Simulation summary

At the r²SCAN+rVV10 level, a W vacancy near the interface of amorphous HfO2 on monolayer WS2 (3.1 Å into the monolayer WS2 from interface 2, at a site bonded to 6 S) (remark: one site in one model; the carrier is trapped on other atoms nearby; not converged with the cell's size; the same calculation in HSE06 missed its lab check) shows an effective correlation energy U (negative for negative-U behavior), charge state +1 of -0.36 eV, an effective correlation energy U (negative for negative-U behavior), charge state 0 of 0.39 eV and an effective correlation energy U (negative for negative-U behavior), charge state -3 of 0.47 eV.
According to DFT (r2SCAN), a near-interfacial O_i defect in the SiO2-on-4H-SiC(1-100) structure (5.5 Å into the 4H-SiC from interface 2, bonded to 1 C + 1 Si at charge 0, bonded to 4 Si at charge -2) (remark: one site in one model; its depth differs with its charge; the same calculation in HSE06 missed its lab check) has an effective correlation energy U (negative for negative-U behavior), charge state -1 of -1.81 eV.
At the DFT (r2SCAN) level, a Si vacancy near the SiO2/Si0.5Ge0.5(001) interface (Si0.5Ge0.5 strained to Si) (2.2 Å into the Si0.5Ge0.5 from interface 1, at a site bonded to 2 Ge + 2 Si) (remark: one site in one model; not converged with the cell's size; the same calculation in HSE06 missed its lab check) shows an effective correlation energy U (negative for negative-U behavior), charge state -1 of 0.36 eV.
According to hybrid DFT (HSE06), an N vacancy near the interface of a SiO2 layer on the polar faces of Al0.25Ga0.75N (0.7 Å into the Al0.25Ga0.75N from interface 2, the N face, (000-1), of Al0.25Ga0.75N against SiO2, at a site bonded to 1 Al + 2 Ga + 1 Si) (remark: one site in one model; the defect moves or rebonds away from this site; includes a wider rearrangement of the stack; its rebonding leaves an atom further out short of a bond; this method missed its lab check) has an effective correlation energy U (negative for negative-U behavior), charge state +2 of -1.47 eV and an effective correlation energy U (negative for negative-U behavior), charge state +1 of 3.06 eV.
According to HISS, a P vacancy near the HfO2/In-terminated InP(001) interface (4.9 Å into the InP from interface 2, the lower cation-terminated (001) face of InP against HfO2, at a site bonded to 4 In) (remark: one site in one model; the same calculation in HSE06 missed its lab check) has an effective correlation energy U (negative for negative-U behavior), charge state 0 of -0.34 eV and an effective correlation energy U (negative for negative-U behavior), charge state -1 of 0.99 eV.
At the hybrid DFT (HSE06) level, an O vacancy near the interface of amorphous La2O3 on amorphous SiO2 (1.5 Å into the amorphous SiO2 from interface 2, at a site bonded to 1 La + 2 Si) (remark: one site in one model; includes a wider rearrangement of the stack; not converged with the cell's size; this method missed its lab check) shows an effective correlation energy U (negative for negative-U behavior), charge state +1 of 0.20 eV.
At the HISS level, an O vacancy near the interface in ZrO2/SiO2/Si(001) (2.3 Å into the amorphous SiO2 from interface 3, the second interface of SiO2 with ZrO2, at a site bonded to 2 Si) (remark: one site in one model; includes a wider rearrangement of the stack; not converged with the cell's size; the same calculation in HSE06 missed its lab check) shows an effective correlation energy U (negative for negative-U behavior), charge state +1 of -1.91 eV.
At the TASK level, an As vacancy near the interface of HfO2 on GaAs(110) (7.1 Å into the GaAs from interface 1, the upper (110) face of GaAs against HfO2, at a site bonded to 4 Ga) (remark: one site in one model; the same calculation in HSE06 missed its lab check) shows an effective correlation energy U (negative for negative-U behavior), charge state +2 of -0.62 eV, an effective correlation energy U (negative for negative-U behavior), charge state +1 of 1.32 eV and an effective correlation energy U (negative for negative-U behavior), charge state 0 of -0.05 eV.
At the DFT (r2SCAN) level, an O vacancy near the interface of GeO2 on Ge(111) (2.3 Å into the amorphous GeO2 from interface 1, at a site bonded to 2 Ge) (remark: one site in one model; the same calculation in HSE06 missed its lab check) shows an effective correlation energy U (negative for negative-U behavior), charge state +1 of -0.46 eV.
According to DFT (r2SCAN), O-site N near the a-HfO2/a-InGaZn4O7 interface (1.7 Å into the amorphous HfO2 from interface 2, at a site bonded to 3 Hf) (remark: one site in one model; includes a wider rearrangement of the stack; the same calculation in HSE06 missed its lab check) has an effective correlation energy U (negative for negative-U behavior), charge state 0 of -0.48 eV.
At the TASK level, interstitial O near the interface of amorphous HfO2 on amorphous Al2O3 (0.9 Å into the amorphous Al2O3 from interface 2, bonded to 2 O at charge +2, bonded to 2 Al + 2 Hf at charge -2) (remark: one site in one model; includes a wider rearrangement of the stack; the defect moves or rebonds away from this site; not converged with the cell's size; the same calculation in HSE06 missed its lab check) shows an effective correlation energy U (negative for negative-U behavior), charge state -1 of -0.25 eV.
According to TASK, an N vacancy near the interface of SiO2 on Si3N4 (model 2) (6.3 Å into the amorphous Si3N4 from interface 2, at a site bonded to 3 Si) (remark: one site in one model; the same calculation in HSE06 missed its lab check) has an effective correlation energy U (negative for negative-U behavior), charge state +1 of -0.54 eV and an effective correlation energy U (negative for negative-U behavior), charge state 0 of 1.69 eV.